[DD-PBE0 on r2SCAN+rVV10 geometries] rock-salt MgO, (001) film at +2% biaxial strain, space group I4/mmm (remark: not checked against measurements): computed band gap = 7.72 eV
[HSE06 on r2SCAN+rVV10 geometries] (Zn, V)-codoped w-AlN with Zn on 8.33% and V on 4.17% of cation sites, σ = 0, Al42Zn4V2N48 SQS (one configuration), homogeneous P reversal, wurtzite → h-BN-like → inverted wurtzite: computed band gap (at the transition state) = 1.52 eV
[HSE06 on r2SCAN+rVV10 geometries] P42/nmc ZrO2 containing 6.25 cation% Gd, 3.12 cation% Ti and compensating vacancies on 1.56% of O sites, σ = 0, single SQS configuration, Zr29Gd2TiO63 (remark: not checked against measurements; 4f levels left out): computed band gap (counting any defect levels) = 5.32 eV
[DFT (r2SCAN)] C-doped antipolar orthorhombic Pbca Hf0.5Zr0.5O2 with 3.12% of the cation sites occupied by C, σ = 0, single SQS configuration, Zr16Hf15CO64 (remark: not checked against measurements): computed band gap (counting any defect levels) = 4.08 eV
[DD-PBE0 on r2SCAN+rVV10 geometries] rutile TiO2, (110) film strained 50% of the way to the lattice of SnO2, space group Ima2 (remark: not checked against measurements): computed band gap = 3.18 eV
[HSE06 on r2SCAN+rVV10 geometries] monoclinic HfO2 (P21/c) with uncompensated O vacancies on 3.12% of O sites, Hf32O62 periodic cell, no epitaxial constraint, relaxed lattice (remark: not checked against measurements): computed band gap (counting any defect levels) = 1.96 eV
[rev-vdW-DF2] bilayer α-In2Se3 with oppositely polarized layers (tetrahedral sides outward) in AbBcA BaCcB registry, biaxial strain of -2%, stacking sequence read from the bottom up, capital letters denote anions (remark: not checked against measurements; a layer's own planes slip at some shifts, so it may keep its form only by symmetry): computed band gap = 0.52 eV
[HSE06 on r2SCAN+rVV10 geometries] rock salt AlN with Er on 16.7% of the cation sites, stress-free, one quasi-random Al40Er8N48 cell (remark: this method missed its lab check; 4f levels left out): computed band gap (counting any defect levels) = 3.25 eV
[HSE06 on r2SCAN+rVV10 geometries] La-substituted Al0.75Sc0.25N in the layered hexagonal phase, kept flat, with La at 8.33% cation-site occupancy, epitaxially strained to the (0001) plane of the wurtzite phase at +3% biaxial strain, single Al32Sc12La4N48 SQS (remark: this method missed its lab check): computed band gap (counting any defect levels) = 2.52 eV
[HSE06 on r2SCAN+rVV10 geometries] vacancy-compensated Ca-doped Pca2₁ Hf0.5Zr0.5O2, Ca on 3.12% of cation sites and vacancies on 1.56% of O sites, film orientation (001), biaxial strain -3%, one Zr16Hf15CaO63 SQS, switching path: uniform, via tetragonal: computed band gap (at the transition state) = 5.46 eV
[HSE06 on r2SCAN+rVV10 geometries] (Sc, H) co-doped anatase TiO2 (2 Sc_Ti + 2 H_i in 8 f.u.), most stable configuration found, cell and ions fully relaxed, P-1 symmetry (remark: not checked against measurements): computed band gap = 3.80 eV
[HSE06 on r2SCAN+rVV10 geometries] antipolar orthorhombic Hf0.5Zr0.5O2 (space group Pbca) in which yttrium and cerium substitute for 12.5% and 6.25% of the cations, respectively, and 3.12% of the oxygen sites are left empty to compensate, σ = 0, single SQS configuration, Hf13Zr13Y4Ce2O62 (remark: not checked against measurements): computed band gap (counting any defect levels) = 3.30 eV
[rev-vdW-DF2 with spin-orbit coupling] bilayer of α-In2Se3-type Ga2Se3 (fourfold side down) on α-In2Se3-type Ga2Se3 (fourfold side up) in AcBbA BaAcB stacking, stacking listed bottom to top, anions in uppercase (remark: not checked against measurements): computed band gap = 0.70 eV
[r2SCAN+rVV10] polar orthorhombic (Pca21) ZrO2 with Al on 6.25% of the cation sites and compensating vacancies on 1.56% of the O sites, with the dopants filling adjacent cation planes in turn, normal to the polar phase's b axis, stress-free, Zr30Al2O63 cell (remark: not checked against measurements): computed band gap (counting any defect levels) = 4.10 eV
[HSE06 on r2SCAN+rVV10 geometries] wurtzite AlN with Y on 8.33% of the cation sites, with the dopants confined to every second basal plane, stress-free, Al44Y4N48 cell, uniform polarization reversal through the layered hexagonal structure: computed band gap (at the transition state) = 3.90 eV
[HSE06 on r2SCAN+rVV10 geometries] Hf0.5Zr0.5O2:Al,F (Pbcn, Al cation fraction 3.12%, F anion fraction 1.56%), σ = 0, single SQS configuration, Zr16Hf15AlO63F (remark: not checked against measurements): computed band gap (counting any defect levels) = 6.16 eV